{"formula": "Sn2Pt2Y", "sg": "P4/nmm, no. 129", "xc": "DFT (r2SCAN)", "ΔH_f [eV atom⁻¹]": -0.83}
{"formula": "HfGaRbSe3", "sg": "P21/m, no. 11", "xc": "r2SCAN+rVV10", "ΔH_f [eV atom⁻¹]": -1.24}